Simulation summary

Formula & Symmetry & Theory & Remark & Magnetic moment [μB/atom] \\
\hline
Ra2Ba4Er3Pa3O18 & C2/m & r2SCAN & 4f moments left out & 0.0 \\
Mg2BeTeSe2 & P3m1, trigonal & r2SCAN+rVV10 & - & 0.0 \\
Pd2H3 & R-3c, rhombohedral & r2SCAN & - & 0.0 \\
Sc3TeSe & P21/m, monoclinic & r2SCAN & - & 0.0 \\
Ti2RhIr3Zn2 & Pn-3m, cubic & r2SCAN & - & 0.0 \\
LuSc3Se4 & Pm-3m, cubic & r2SCANh & - & 0.0 \\
Y2Cu2O5 & P-62m & r2SCAN+U & - & 0.0 \\
CdIn4P4Se & R3m, rhombohedral & r2SCAN+rVV10 & - & 0.0 \\
BiSnTe2 & R-3m & r2SCAN+rVV10 & - & 0.0 \\
Cu2ZnSiTe3S & Cm, monoclinic & r2SCAN & - & 0.0 \\
Au2HgAsP & Cmc21 & r2SCAN+rVV10 & - & 0.0 \\
KMg2BiSe & Cmcm, orthorhombic & r2SCAN+rVV10 & - & 0.0 \\